| Compound | Symmetry | System | Method | Remark | Result |
|---|---|---|---|---|---|
| an extra Al atom in amorphous WO3 | - | Fermi level at mid-gap | r2SCAN+rVV10 on r2SCAN geometries | not checked against measurements; a learned potential made the glass | most stable charge state 3 e |
| carborundum | P63mc | interstitial Si at the core of the basal 90° Shockley partial dislocation with C core atoms, 4H polytype, Burgers vector 1/3⟨1-100⟩, line along ⟨11-20⟩, glide plane (0001), core structure: glide set, with the double-period reconstruction, one defect per 12.3 Å of line | HSE06 on r2SCAN geometries | not checked against measurements | lowest-formation-energy charge state in the dislocation core, E_F at midgap 1 e; thermodynamically stable defect charge state in bulk, midgap Fermi level 2 e; (+2/+1) transition level above the bulk valence band maximum for the defect at the dislocation core 0.99 eV; (+1/0) transition level above the bulk valence band maximum for the defect at the dislocation core 1.68 eV; (0/-1) transition level above the bulk valence band maximum for the defect at the dislocation core 2.22 eV; (-1/-2) transition level above the bulk valence band maximum for the defect at the dislocation core 2.56 eV |
| elemental silicon | Fd-3m | Si-site Pt at a full 60° dislocation, Burgers vector 1/2⟨110⟩, line along ⟨110⟩, glide plane (111), core structure: glide set, with a 5/7 ring and its core atoms paired along the line, one defect per 15.4 Å of line | HSE06 on r2SCAN geometries | not checked against measurements | lowest-formation-energy charge state in the dislocation core, E_F at midgap 0.00 e; thermodynamically stable defect charge state in bulk, midgap Fermi level 0.00 e; ε(+2/+1) − E_VBM in the bulk 0.07 eV; ε(+1/0) − E_VBM in the bulk 0.35 eV; ε(0/-1) − E_VBM in the bulk 0.88 eV |
| interstitial Cu atom in hydrogenated amorphous silicon containing 10 at.% hydrogen | - | E_F at midgap | r2SCAN+rVV10 on r2SCAN geometries | not checked against measurements; a learned potential made the glass | most stable charge state 1 e |
| rhodium interstitial in amorphous InGaZnO4 | - | E_F at midgap | r2SCAN+rVV10 on r2SCAN geometries | not checked against measurements; a learned potential made the glass | most stable charge state 3 e |
| GaN | P63mc | interstitial H at the threading edge (a-type) dislocation, Burgers vector 1/3⟨11-20⟩, line along [0001], glide plane (1-100), core structure: 5/7 ring, one defect per 10.4 Å of line | HSE06 on r2SCAN geometries | not checked against measurements | thermodynamically stable defect charge state at the core, E_F at 51% of the band gap above the VBM 0.00 e; most stable charge state in the bulk with the Fermi level 51% of the way up the gap 1 e; (0/-1) transition level above the bulk valence band maximum for the defect at the dislocation core 2.11 eV; ε(+1/-1) − E_VBM in the bulk 2.83 eV |
| one excess Sn atom in methyl-terminated silicate glass (SiCOH) having 2 methyl groups per 3 Si atoms | - | E_F at midgap | DFT (r2SCAN) | not checked against measurements; the glass is a bond-switching model; a higher charge may be more stable; no lower charge was tried | most stable charge state 0.00 e |
| an extra Cu atom in amorphous Al3O3N | - | Fermi level at mid-gap | PBEsol on r2SCAN geometries | not checked against measurements; a learned potential made the glass | most stable charge state 1 e |
| interstitial Cu atom in amorphous hydrogenated silicon nitride, a-SiN:H, containing 20 at.% H | - | E_F at midgap | r2SCAN+rVV10 on r2SCAN geometries | not checked against measurements; the glass is a bond-switching model; the guest binds to a flaw of the glass in some cells | most stable charge state 1 e |
| ruthenium interstitial in amorphous MgSiO3 | - | E_F at midgap | r2SCAN+rVV10 on r2SCAN geometries | not checked against measurements; a learned potential made the glass | most stable charge state 1 e |
| an extra Zn atom in borosilicate glass with four B to 15 Si | - | Fermi level at mid-gap | DD-PBE0 on r2SCAN geometries | not checked against measurements; the glass is a bond-switching model; no lower charge was tried | most stable charge state 0.00 e |
| lithium interstitial in amorphous Si3N4 | - | E_F at midgap | DFT (r2SCAN) | not checked against measurements; a learned potential made the glass; the guest binds to a flaw of the glass in some cells | most stable charge state 1 e |
| an extra K atom in amorphous silicon oxycarbide with 9% C and no H | - | Fermi level at mid-gap | DD-PBE0 on r2SCAN geometries | not checked against measurements; the glass is a bond-switching model | most stable charge state 1 e |
| lanthanum interstitial in amorphous Si3N4 | - | E_F at midgap | PBEsol on r2SCAN geometries | not checked against measurements; a learned potential made the glass; the guest binds to a flaw of the glass in some cells | most stable charge state 1 e |
| an extra Mg atom in porous organosilicate glass (SiCOH) with two methyl groups to three Si | - | Fermi level at mid-gap | PBEsol on r2SCAN geometries | not checked against measurements; the glass is a bond-switching model | most stable charge state 2 e |
| aluminum interstitial in amorphous Zn2SiO4 | - | E_F at midgap | r2SCAN+rVV10 on r2SCAN geometries | not checked against measurements; a learned potential made the glass | most stable charge state 3 e |
| germanium | Fd-3m | Ge vacancy at the 30° Shockley partial dislocation, Burgers vector 1/6⟨112⟩, line along ⟨110⟩, glide plane (111), core structure: glide set, with its core atoms paired along the line, one defect per 16.1 Å of line | HSE06 on r2SCAN geometries | not checked against measurements; an electronic state is unsure | lowest-formation-energy charge state in the dislocation core, E_F at midgap -1 e; thermodynamically stable defect charge state in bulk, midgap Fermi level -2 e; (0/-1) transition level above the bulk valence band maximum for the defect at the dislocation core 0.31 eV; (-1/-2) transition level above the bulk valence band maximum for the defect at the dislocation core 0.49 eV; ε(0/-1) − E_VBM in the bulk 0.23 eV; ε(-1/-2) − E_VBM in the bulk 0.34 eV |
| an extra Co atom in amorphous Si2N2O | - | Fermi level at mid-gap | DD-PBE0 on r2SCAN geometries | not checked against measurements; a learned potential made the glass; the guest binds to a flaw of the glass in some cells | most stable charge state 1 e |
| single Zn interstitial in H-free a-SiOC containing 9% C | - | E_F at midgap | DD-PBE0 on r2SCAN geometries | not checked against measurements; the glass is a bond-switching model; no lower charge was tried | most stable charge state 0.00 e |
| K interstitial in a-SiBCN with 8% H | - | E_F at midgap | DFT (r2SCAN) | not checked against measurements; the glass is a bond-switching model; the guest binds to a flaw of the glass in some cells | most stable charge state 1 e |
| potassium interstitial in amorphous MgAl2O4 | - | E_F at midgap | DFT (r2SCAN) | not checked against measurements; a learned potential made the glass | most stable charge state 1 e |
| gallium(III) arsenide | F-43m | substitutional Si on the As site at the As-core 90° Shockley partial, Burgers vector 1/6⟨112⟩, line along ⟨110⟩, glide plane (111), core structure: glide set, with the double-period reconstruction, one defect per 16.0 Å of line | HSE06 on r2SCAN geometries | not checked against measurements | lowest-formation-energy charge state in the dislocation core, E_F at midgap -1 e; thermodynamically stable defect charge state in bulk, midgap Fermi level -1 e |
| one excess Ru atom in methyl-terminated silicate glass (SiCOH) having 2 methyl groups per 3 Si atoms | - | E_F at midgap | PBEsol on r2SCAN geometries | not checked against measurements; the glass is a bond-switching model | most stable charge state 0.00 e |
| an extra Li atom in organosilicate glass (SiCOH) with one methyl group to three Si | - | Fermi level at mid-gap | r2SCAN+rVV10 on r2SCAN geometries | not checked against measurements; the glass is a bond-switching model | most stable charge state 1 e |
| lead interstitial in amorphous Si3N4 | - | E_F at midgap | DFT (r2SCAN) | not checked against measurements; a learned potential made the glass; no lower charge was tried; the guest binds to a flaw of the glass in some cells | most stable charge state 0.00 e |
| an extra Cu atom in amorphous Na2Si2O5 | - | Fermi level at mid-gap | DD-PBE0 on r2SCAN geometries | not checked against measurements; a learned potential made the glass | most stable charge state 1 e |
| aluminium nitride | P63mc | Ga substituting for Al at a mixed (a+c) threading dislocation, Burgers vector b = 1/3⟨11-23⟩, ξ ∥ [0001], glide plane (1-100), most stable core structure found, defect spacing of 10.0 Å along the dislocation line | HSE06 on r2SCAN geometries | not checked against measurements | lowest-formation-energy charge state in the dislocation core, E_F at midgap 0.00 e; thermodynamically stable defect charge state in bulk, midgap Fermi level 0.00 e; (0/-2) transition level above the bulk valence band maximum for the defect at the dislocation core 3.43 eV |
| strontium interstitial in amorphous Si3N4 | - | E_F at midgap | DD-PBE0 on r2SCAN geometries | not checked against measurements; a learned potential made the glass; no lower charge was tried; the guest binds to a flaw of the glass in some cells | most stable charge state 0.00 e |
| an extra Mo atom in porous organosilicate glass (SiCOH) with two methyl groups to three Si | - | Fermi level at mid-gap | HSE06 on r2SCAN geometries | not checked against measurements; the glass is a bond-switching model; a higher charge may be more stable | most stable charge state 1 e |
| molybdenum interstitial in amorphous La2O3 | - | E_F at midgap | r2SCAN+rVV10 on r2SCAN geometries | not checked against measurements; a learned potential made the glass | most stable charge state 5 e |
| sodium interstitial in amorphous SrTiO3 | - | E_F at midgap | PBEsol on r2SCAN geometries | not checked against measurements; a learned potential made the glass | most stable charge state 1 e |
| potassium interstitial in amorphous LaAlO3 | - | E_F at midgap | PBEsol on r2SCAN geometries | not checked against measurements; a learned potential made the glass | most stable charge state 1 e |